Calculated properties

[B3LYP-D4/C-PCM with 12 explicit outer waters] [Cu(C2H4N4)(OH)]⁰(aq), linear, singlet, ligand bound by 1 ring N, protonated at ring N; ligand, in any protonation state: 3-amino-1,2,4-triazole: mean bond length from Cu to the ligand's ring N = 1.885 Å, mean bond length from Cu to hydroxide = 1.861 Å, number of hydrogen bonds donated to the outer waters = 3, number of hydrogen bonds accepted from the outer waters = 3
[B3LYP-D4/C-PCM with 12 explicit outer waters] [Cu(C3H4N2)2(H2O)4]²⁺ in aqueous solution, octahedral, doublet, ligand bound by 2 ring N, protonated at ring N ×2; ligand, in any protonation state: pyrazole: mean bond length from Cu to the ligand's ring N = 2.011 Å, mean bond length from Cu to water = 2.244 Å, number of hydrogen bonds donated to the outer waters = 8, number of hydrogen bonds accepted from the outer waters = 1
[B3LYP-D4/C-PCM with 12 explicit outer waters] [Cu(C3H4N2)(H2O)5]²⁺ in aqueous solution, octahedral, doublet, ligand bound by 1 ring N, protonated at ring N; ligand, in any protonation state: pyrazole: mean bond length from Cu to the ligand's ring N = 1.984 Å, mean bond length from Cu to water = 2.198 Å, number of hydrogen bonds donated to the outer waters = 10, number of hydrogen bonds accepted from the outer waters = 4
[B3LYP-D4/C-PCM with 12 explicit outer waters] [Cu(C2H3N3)(H2O)5]²⁺ in aqueous solution, octahedral, doublet, ligand bound by 1 ring N, protonated at ring N; ligand, in any protonation state: 1,2,4-triazole: mean bond length from Cu to the ligand's ring N = 1.987 Å, mean bond length from Cu to water = 2.197 Å, number of hydrogen bonds donated to the outer waters = 10, number of hydrogen bonds accepted from the outer waters = 4
[B3LYP-D4/C-PCM with 12 explicit outer waters] [Cu(C2H2N3)2]⁻(aq), linear, singlet, ligand bound by 2 ring N; ligand, in any protonation state: 1,2,4-triazole: mean bond length from Cu to the ligand's ring N = 1.879 Å, number of hydrogen bonds donated to the outer waters = 0.00, number of hydrogen bonds accepted from the outer waters = 7
[B3LYP-D4/C-PCM with 12 explicit outer waters] [Cu(C7H3NO4)(H2O)2]⁻(aq), tetrahedral, singlet, ligand bound by 1 carboxyl O and 1 ring N; ligand, in any protonation state: dipicolinate: mean bond length from Cu to the ligand's ring N = 1.993 Å, mean bond length from Cu to the ligand's carboxyl O = 2.232 Å, mean bond length from Cu to water = 2.143 Å, number of hydrogen bonds donated to the outer waters = 3, number of hydrogen bonds accepted from the outer waters = 9